Calculations on Rb4Ce3US8 (#166) with r²SCAN+rVV10 yield a ⟨q_Bader⟩(Rb) of 0.80 e, a ⟨q_Bader⟩(Ce) of 1.87 e, a ⟨q_Bader⟩(U) of 1.96 e and a ⟨q_Bader⟩(S) of -1.35 e.

With r2SCAN, we obtain for Rh2Pd3Pt2 (C2/m) an E_form of 0.01 eV/atom.

Calculations on MnCu3 (I4/mmm) with r2SCAN yield a λ_dip (reflectance) of 510 nm and a R_min at the reflectivity dip of 46 %.

With r2SCAN, we obtain for Li2TlCuCl4 (#63) a hull distance of 45 meV/atom, a cohesive energy (E_coh) of 3.23 eV/atom, a theoretical density of 4.11 g/cm3 and a DFT+SOC formation energy of -1.423 eV/atom.

Calculations on K4H3F (#221) with r2SCAN yield a DOS effective mass md* of the conduction band of 0.53 m0, an effective density of states at the conduction band edge at room temperature of 9.6e+18 cm^-3, an energy difference between the first and second conduction bands of 0.53 eV, an effective mass of holes of 1.9 m0, a valence band DOS mass of 4.3 m0 and a hole effective density of states (Nv) at room temperature of 2.2e+20 cm^-3.

With r2SCAN, we obtain for MAX-phase V2GaN a nearest-neighbour bond length d(V–N) of 2.01 angstrom and a nearest-neighbour bond length d(V–Ga) of 2.69 angstrom.

With r2SCAN, we obtain for YMg2Al (#216) an intensity reflection coefficient at 450 nm of 65 %, an intensity reflection coefficient at 550 nm of 58 %, an intensity reflection coefficient at 633 nm of 57 % and an intensity reflection coefficient at 650 nm of 56 %.

With r2SCAN, we obtain for Pr9Ga4 (I4/m) a spectral extent of optical hyperbolicity of 0.00 eV and a mean imaginary dielectric constant ε₂ due to interband transitions at wavelengths of 800 to 2500 nm of 36.